Li₄RuH₆ (space group R3̄c); HSE; high-frequency relative permittivity 4.00; refr. index 2.00; birefringence magnitude 0.033; below-bandgap Fresnel reflectance 0.111; α_e 11.2 Å³ per formula unit